Computed values

Crystal	Symmetry	System	Theory	Remark	Defect formation enthalpy ΔH<sub>f</sub> [eV]
CGe<sub>2</sub>	P2<sub>1</sub>	neutral Va<sub>Ge</sub> (next to 4 Ge), 24-atom cell, Ge-rich	PET-MAD-S 1.6 (machine-learned potential)	-	0.48
Hf<sub>3</sub>N<sub>8</sub>NbZr<sub>3</sub>	R-3m	neutral Hf<sub>i</sub>, 30-atom cell, from the pure elements	HSE06 hybrid DFT	doubtful: it includes the strain energy of another functional's geometry	-3.19
AlFe<sub>3</sub>Y<sub>2</sub>	P6<sub>3</sub>/mmc	neutral Y<sub>Fe</sub>, 36-atom cell, from the pure elements	DFT (PBEsol)	-	1.84
CuPdRhTi	Pmmm	neutral Pd<sub>Ti</sub>, 32-atom cell, from the pure elements	r2SCAN meta-GGA	-	2.32
CaSiSr	P31m	neutral Sr<sub>Ca</sub>, 27-atom cell, from the pure elements	PET-OMat-S (machine-learned potential)	-	0.32
NO<sub>3</sub>Zr<sub>8</sub>	C2/m	neutral O<sub>i</sub>, 36-atom cell, from the pure elements	HSE06 hybrid DFT	doubtful: it includes the strain energy of another functional's geometry	-4.65
Se<sub>3</sub>Te<sub>4</sub>Y<sub>8</sub>Zn	R-3m	neutral Te<sub>i</sub>, 32-atom cell, from the pure elements	PET-MAD-S 1.6 (machine-learned potential)	-	0.90
C<sub>3</sub>Hf<sub>4</sub>S	P6<sub>3</sub>/mmc	neutral Va<sub>C</sub> (site 1 of 2), 48-atom cell, from the pure elements	r2SCAN+SOC	doubtful: it includes the strain energy of another functional's geometry	2.01
MnNa<sub>2</sub>Se<sub>4</sub>Si	P-4	neutral Va<sub>Na</sub> (site 1 of 3), 32-atom cell, from the pure elements	HSE06 hybrid DFT	doubtful: it includes the strain energy of another functional's geometry	2.99
Al<sub>2</sub>AsIn<sub>2</sub>Sb<sub>3</sub>	Pm	neutral As<sub>Al</sub> (next to 1 As and 3 Sb), 32-atom cell, from the pure elements	DFT-LDA	doubtful: it includes the strain energy of another functional's geometry	1.42
dittmarite-type CoH<sub>2</sub>KO<sub>5</sub>P	-	neutral Va<sub>H</sub>, 40-atom cell, from the pure elements	r2SCAN meta-GGA	doubtful	1.65
Zr3NbC4	Cmmm	neutral C vacancy (next to 1 Nb and 5 Zr), 32-atom cell, from the pure elements	HSE06 hybrid DFT	doubtful: it includes the strain energy of another functional's geometry	0.99
InNbTi<sub>2</sub>	P4/mmm	neutral In<sub>Nb</sub>, 32-atom cell, from the pure elements	MACE-MPA-0 (machine-learned potential)	-	0.32
MgLa2Cu2	P4/mbm	neutral Cu-on-Mg antisite, 30-atom cell, from the pure elements	BEEF-vdW	doubtful: it includes the strain energy of another functional's geometry	0.27
B1 NSc	-	neutral N<sub>i</sub>, 32-atom cell, Sc-rich	rev-vdW-DF2	doubtful: it includes the strain energy of another functional's geometry	8.06
CaGaIn<sub>6</sub>	P4/mmm	neutral Ca<sub>Ga</sub>, 32-atom cell, from the pure elements	DFT (PBEsol)	-	-1.40
W2MoSe2Te4	P3m1	neutral Te-on-Se antisite (site 1 of 2), 36-atom cell, from the pure elements	DFT-LDA	doubtful: it includes the strain energy of another functional's geometry	0.48
As<sub>4</sub>Hf<sub>2</sub>Pd<sub>4</sub>Ti	P1	neutral Pd<sub>Hf</sub> (15-fold site), 33-atom cell, from the pure elements	SCAN+rVV10	doubtful: it includes the strain energy of another functional's geometry	2.42
AsIn<sub>8</sub>P<sub>3</sub>Sb<sub>4</sub>	Pm	neutral Va<sub>In</sub> (site 7 of 8), 32-atom cell, from the pure elements	r2SCAN meta-GGA	-	3.39
MgO<sub>6</sub>Sn<sub>4</sub>Zn	-	neutral Va<sub>Sn</sub> (site 1 of 4) in a sheet, 36-atom cell, from the pure elements	r2SCAN+D3(BJ)	-	2.93
Co8NiB2Si4	I-42m	neutral B vacancy, 30-atom cell, from the pure elements	SOGGA	doubtful: it includes the strain energy of another functional's geometry	2.42
Sc<sub>8</sub>SeSi<sub>3</sub>Te<sub>4</sub>	R-3m	neutral Te<sub>Si</sub>, 32-atom cell, from the pure elements	PET-OMAD-S (machine-learned potential)	-	-0.96
FeLa<sub>2</sub>O<sub>6</sub>Pd	R-3	neutral Fe<sub>La</sub>, 30-atom cell, from the pure elements	DFT (PBEsol)	not the ground state	7.32
Al<sub>2</sub>Ca<sub>2</sub>Se<sub>5</sub>	P-3m1	neutral Va<sub>Se</sub> (6-fold site), 36-atom cell, from the pure elements	r2SCAN+D3(BJ)	-	5.03
Cd<sub>3</sub>SSe<sub>2</sub>	P6<sub>3</sub>mc	neutral Va<sub>Cd</sub> (next to 3 S and 1 Se), 48-atom cell, from the pure elements	r2SCAN+D3(BJ)-ATM	-	4.27
In6AlAs2Sb5	Cm	neutral In vacancy (site 4 of 6), 42-atom cell, from the pure elements	vdW-DF2	doubtful: it includes the strain energy of another functional's geometry	0.61
HfLi<sub>2</sub>Na<sub>2</sub>O<sub>4</sub>	C2/m	neutral Va<sub>Li</sub>, 27-atom cell, from the pure elements	r2SCAN meta-GGA	-	4.68
W2MoVTe8	P3m1	neutral V-on-W antisite (site 1 of 2), 36-atom cell, from the pure elements	DFT (PBEsol)	doubtful: it includes the strain energy of another functional's geometry	-0.65
Y3N2	R-3m	neutral Y vacancy (3-fold site), 35-atom cell, N-rich	r2SCAN-L	doubtful: it includes the strain energy of another functional's geometry	-0.04
Al<sub>5</sub>In<sub>2</sub>Sb<sub>7</sub>	Imm2	neutral Va<sub>Al</sub> (site 2 of 3), 28-atom cell, from the pure elements	DFT (PBEsol)	-	2.34
HfMg<sub>2</sub>Sc<sub>3</sub>	P4/mmm	neutral Sc<sub>i</sub>, 24-atom cell, from the pure elements	PET-MAD-S 1.6 (machine-learned potential)	-	2.84
AgIn<sub>3</sub>Rh<sub>2</sub>Y<sub>3</sub>	P31m	neutral Va<sub>In</sub>, 27-atom cell, from the pure elements	N12	doubtful: it includes the strain energy of another functional's geometry	1.35